Simulation summary

[rev-vdW-DF2] the reaction AlH2(acac)* → AlH2* + acac* on Ru(0001), acac: acetylacetonate (remark: this method puts whole depositions too far uphill): reaction energy for separately adsorbed reactants and products = 1.03 eV